Computed values

Task: estimate the r²SCAN result for the C–O complex (C_Al–O_i) in α-aluminium oxide (charge -3).
Answer: Bader charge of Al (one atom 2.6 Å from the defect's centre) 2.52 e, Bader charge of O (one atom 2.7 Å from the defect's centre) -1.67 e, Bader charge of O (one atom 2.8 Å from the defect's centre) -1.67 e, Bader charge of Al (one atom 2.9 Å from the defect's centre) 2.51 e, Bader charge of O (one atom 3.0 Å from the defect's centre) -1.64 e and Bader charge of Al (one atom 3.0 Å from the defect's centre) 2.50 e